Calculated properties

compound & symmetry & system & method & result \\
\hline
monoclinic Zn$_4$S$_3$Te & Cm & -3% (001) biaxial strain & r2SCAN meta-GGA & strain energy 15.10 meV/atom; average of the two in-plane principal stresses (tension taken as positive) -3.712 GPa \\
monoclinic InGa$_5$Se$_4$S$_2$ & Cm & +1.2% (100) biaxial strain & MACE-MPA-0+D3(BJ) (machine-learned potential) & strain energy 1.219 meV/atom; average of the two in-plane principal stresses (tension taken as positive) 0.632 GPa \\
tetragonal nickelous oxide (NiO) & P4$_2$/mmc & ε_[100] = -2%, uniaxial & r2SCAN meta-GGA & strain energy 3.389 meV/atom; uniaxial stress (tension positive) -5.568 GPa \\
trigonal MgCdZn$_2$O$_4$ & P3m1 & +2.25% (11$\bar{2}$0) biaxial strain & DFT (PBE) & strain energy 6.573 meV/atom; average of the two in-plane principal stresses (tension taken as positive) 3.928 GPa \\
BiSbSe3 & - & sheet, -2% uniaxial strain along a shortest lattice vector & DFT-LDA & strain energy 2.458 meV/atom; uniaxial stress as force per unit width (positive for tension) -1.400 N/m \\
rhombohedral cesium trichlorogermanate & - & ε_[1$\bar{1}$00] = +0.75%, uniaxial & SevenNet-l3i5 (machine-learned potential) & strain energy 0.083 meV/atom; uniaxial stress (tension positive) 0.104 GPa \\
trigonal In$_3$GaTeSe$_3$ & P3m1 & -2.4% (0001) biaxial strain & PBE+D3(BJ) & strain energy 9.157 meV/atom; average of the two in-plane principal stresses (tension taken as positive) -2.031 GPa \\
tetragonal HfZr$_3$O$_8$ & P$\bar{4}$m2 & uniaxially strained by -2.4% along [001], zero transverse strain & MACE-MPA-0 (machine-learned potential) & strain energy 6.360 meV/atom; uniaxial stress (tension positive) -7.629 GPa \\